Simulation summary

Crystal, Space group, Case, Functional, Remark, Highest zone-center phonon [cm-1]
rhombohedral Mg₃AlGaSe₆, "R3m, #160", "+3% uniaxial strain along [1-100], other dimensions held", r²SCAN+D3(BJ), without LO-TO splitting, 359
orthorhombic GeZr₃C₃Sn, "Amm2, #38", -, DFT-HSE06, without LO-TO splitting, 586
trigonal Ag₃Ga₂, "P3̄m1, #164", -, DFT (LDA), without LO-TO splitting, 190
Ir3Ga2Al, P4/mmm, -, DFT-PBEsol, without LO-TO splitting, 376